Simulation summary

r²SCAN, against HSE06's band edges predicts that F at an interstitial site (F_{i}) in wurtz-stannite Cu2CdSiSe4 has a defect's donor level, below the conduction-band bottom of 1.47 eV, a defect's acceptor level, above the valence-band top of 0.10 eV and a defect's deepest level, from the nearer band edge of 0.10 eV.
rev-vdW-DF2 predicts that MgIn2Se4 (R-3m) has an energy of formation of -0.73 eV per atom.